DFT results

HSE06 gives a near-interfacial (V_O + 2 F) defect in the a-Al2O3/bixbyite In2O3(001) heterostructure (0.1 Å into the amorphous Al2O3 from interface 1) (remark: one site in one model; a nearby site is lower; a lower state of another sort isn't counted; a lower structure may be missing; not checked against measurements) a binding energy (positive if bound) relative to 2 separate atoms of interstitial F 5.2 Å into the amorphous Al2O3 (Fermi level at the VBM of bixbyite In2O3) of 2.17 eV.